Simulation summary

[HSE06] orthorhombic InScAg2S4 (P2221): ΔEf = -0.91 eV atom⁻¹
[PET-OMat-S (machine-learned potential)] rhombohedral HfTi5CrN7 (R3m): ΔEf = -1.59 eV atom⁻¹
[PET-OMat-S (machine-learned potential)] Zr2Mo2C3 (R-3m): ΔEf = -0.25 eV atom⁻¹
[r2SCAN] Y2Zn2In (P4/mbm): ΔEf = -0.53 eV atom⁻¹
[PBEsol] YGeSi (Cmcm): ΔEf = -0.66 eV atom⁻¹
[LDA] triclinic C3H3N7O3 (P-1) (remark: doubtful: it includes the strain energy of another functional's geometry): ΔEf = -0.27 eV atom⁻¹
[PBEsol] hexagonal SnNaSb (P63mc): ΔEf = -0.23 eV atom⁻¹
[HSE06] rhombohedral Lu2CS (R-3m) (remark: doubtful: it includes the strain energy of another functional's geometry): ΔEf = -1.47 eV atom⁻¹